First-principles data

Compound  Space group  System  Method  Calculated direct band gap [eV]
(10-10)-oriented Cs2 F6 Pt1 surface  P-3m1  t_film = 10.7 Å  HSEsol  4.885